amorphous silicon oxycarbide with 9% C and no H (modelled as Si42C10O64), reaction Si-C + NH3 → Si-NH2 + H-C of one molecule with one Si-C bond, at one 1.89 Å bond picked as typical, with the attacked Si bonded to 3 O and 1 C, and the leaving C to 4 Si at angles of 107°, 114° and 117° to the bond | PBE0-D3(BJ) on r²SCAN+rVV10 geometries (remark: not checked against measurements; the glass is a bond-switching model; other bonds change too) | energy of the unreacted molecule adjacent to the bond vs. the isolated molecule and guest-free glass -0.02 eV
amorphous SiOCN network in which 11% of the atoms are hydrogen (simulation cell Si$_{40}$O$_{40}$N$_{18}$C$_{10}$H$_{14}$), reaction Si-C + H2O → Si-OH + H-C of one molecule with one Si-C bond, at one 1.98 Å bond picked for a low transition state, with the attacked Si bonded to 3 O and 1 C, and the leaving C to 2 H and 2 Si at angles of 101°, 102° and 140° to the bond | rev-vdW-DF2 on r²SCAN+rVV10 geometries (remark: not checked against measurements; the glass is a bond-switching model) | energy of the unreacted molecule adjacent to the bond vs. the isolated molecule and guest-free glass 0.26 eV
amorphous SiBCN with 8% H (modelled as Si28B24N54C8H10), reaction Si-N + H2 → Si-H + H-N of one molecule with one Si-N bond, at one 1.9 Å bond picked for a low product, with the attacked Si bonded to 3 N and 1 C, and the leaving N to 1 B and 2 Si at angles of 103° and 154° to the bond | PBE0-D3(BJ) on r²SCAN+rVV10 geometries (remark: not checked against measurements; the glass is a bond-switching model; other bonds change too; this glass's gap and easiest reactions may be those of defects) | energy of the unreacted molecule adjacent to the bond vs. the isolated molecule and guest-free glass 1.33 eV
amorphous SiCN:H dielectric whose H atomic fraction is 39% (represented by Si$_{36}$N$_{22}$C$_{28}$H$_{54}$), reaction Si-C + HF → Si-F + H-C of one molecule with one Si-C bond, at one 1.92 Å bond picked for a low transition state, with the attacked Si bonded to 2 N and 2 C, and the leaving C to 1 H and 3 Si at angles of 93°, 102° and 146° to the bond | r²SCAN on r²SCAN+rVV10 geometries (remark: not checked against measurements; the glass is a bond-switching model) | energy of the unreacted molecule adjacent to the bond vs. the isolated molecule and guest-free glass -0.26 eV
low-k organosilicate glass (SiCOH) with a 2:3 CH3:Si ratio (Si$_{27}$C$_{18}$O$_{45}$H$_{54}$ supercell), reaction Si-O + H2O → Si-OH + H-O of one molecule with one Si-O bond, at one 1.63 Å bond picked for a low transition state, with the attacked Si bonded to 4 O, and the leaving O to 2 Si at an angle of 126° to the bond | rev-vdW-DF2 on r²SCAN+rVV10 geometries (remark: not checked against measurements; the glass is a bond-switching model) | energy of the unreacted molecule adjacent to the bond vs. the isolated molecule and guest-free glass -0.41 eV
low-k organosilicate glass (SiCOH) with a 1:3 CH3:Si ratio (Si$_{30}$C$_{10}$O$_{55}$H$_{30}$ supercell), reaction Si-CH3 + NH3 → Si-NH2 + CH4 of one molecule with one Si-CH3 bond, at one 1.83 Å bond picked as typical, with the attacked Si bonded to 3 O and 1 C, and the leaving C to 3 H and 1 Si at angles of 108°, 112° and 113° to the bond | rev-vdW-DF2 on r²SCAN+rVV10 geometries (remark: not checked against measurements; the glass is a bond-switching model) | energy of the unreacted molecule adjacent to the bond vs. the isolated molecule and guest-free glass -0.19 eV
fluorine-doped silicate glass (SiOF) with 7 at% F (Si$_{36}$F$_8$O$_{68}$ supercell), reaction Si-O + HF → Si-F + H-O of one molecule with one Si-O bond, at one 1.63 Å bond picked for a low product, with the attacked Si bonded to 4 O, and the leaving O to 2 Si at an angle of 123° to the bond | rev-vdW-DF2 on r²SCAN+rVV10 geometries (remark: not checked against measurements; the glass is a bond-switching model) | energy of the unreacted molecule adjacent to the bond vs. the isolated molecule and guest-free glass -0.32 eV
amorphous SiCN:H dielectric whose H atomic fraction is 21% (represented by Si$_{46}$N$_{32}$C$_{26}$H$_{28}$), reaction Si-N + HF → Si-F + H-N of one molecule with one Si-N bond, at one 1.81 Å bond picked for a low transition state, with the attacked Si bonded to 2 N and 2 C, and the leaving N to 3 Si at angles of 95° and 130° to the bond | rev-vdW-DF2 on r²SCAN+rVV10 geometries (remark: not checked against measurements; the glass is a bond-switching model; this glass's gap and easiest reactions may be those of defects) | energy of the unreacted molecule adjacent to the bond vs. the isolated molecule and guest-free glass -0.22 eV